Simulation summary

At the TASK level, N in place of O near the interface of amorphous SiO$_2$ atop amorphous InGaZnO$_4$ in model 2 (3.5 Å into the a-InGaZnO$_4$ from interface 1) (remark: one site in one model; includes a wider rearrangement of the stack; an unsure charge correction; the same calculation in HSE06 missed its lab check) shows a (+5/-1) charge transition level above the a-InGaZnO$_4$ VBM of 1.25 eV.

According to HSE06, C on O's site with added H near the interface of amorphous HfO2 on amorphous InGaZnO4 (6.7 Å into the amorphous InGaZnO4 from interface 1) (remark: one site in one model; a metastable level; the glass itself may hold the carrier; this method missed its lab check) has a (0/-1) charge transition level above the a-InGaZnO$_4$ VBM of 1.86 eV.